trigonal Cd2RaSb2 (10-11) surface (space group P-3m1, #164), thickness t = 11.1 Å by DFT-HSE06 → IP 3.9 eV
tetragonal Co4Ga3Ta (100) surface (space group I4/mmm, #139), thickness t = 10.2 Å by DFT-HSE06 (remark: doubtful) → work function 4.5 eV
hexagonal Al5W (space group P6322, #182), Ti_Al defect (site 1 of 3), 1 of 40 replaced by DFT-r2SCAN → mean density of states in a window of roughly ±0.4 eV centred on EF 0.218 states/eV per atom
monoclinic S8Sn2TiW (space group C2/m, #12), S_i× defect, supercell of 24 atoms by DFT-r2SCAN (remark: doubtful: the cell's symmetry or starting geometry may have kept it from a lower structure) → displacement d_max of the most displaced host atom 0.482 Å
monoclinic C2TaV (100) surface (space group C2/m, #12), thickness t = 12.9 Å by DFT-HSE06 → work function 3.8 eV
monoclinic Nb5Ti (space group C2/m, #12), Hf_Ti defect, 1 of 4 replaced by DFT-PBEsol → substitution energy E_sub 0.2 eV
Ni3Sn-type InTi3, Sn_In defect, 1 of 6 replaced by DFT-HSE06 → mean density of states in a window of roughly ±0.4 eV centred on EF 0.593 states/eV per atom
rhombohedral ordered NiTe0.5Se1.5 (space group R-3m, #166), 2D sheet, 1 ML by rVV10 → cleavage energy Ecl 0.6 J/m^2
trigonal F6K2Pd (space group P-3m1, #164), Ag_Pd defect, 1 of 6 replaced by r2SCAN+rVV10 → total spin moment ms of the cell 1 μ_B, maximum site-projected spin moment 0.466 μ_B
trigonal IrPd2Te6 (space group P-31m, #162) by DFT-PBEsol (remark: without LO-TO splitting) → highest optical phonon frequency at Γ 188 cm-1
tetragonal Ag3Cu2 (space group I4/mmm, #139) by optPBE-vdW (remark: doubtful: it includes the strain energy of another functional's geometry) → E_f 0.1 eV atom⁻¹
La3Zn2 (space group I4/mmm), (001) surface, 9.5 Å film by DFT-HSE06 → calculated bandgap 0.0 eV